Simulation summary

We ran hybrid DFT (HSE06) on Mg4Cd2Te5Se [P1, No. 1] (remark: doubtful: it includes the strain energy of another functional's geometry) and found that its energy of mixing from Mg2CdTe3 and Mg2CdSe3 in the Cc structure is 12.21 meV/atom.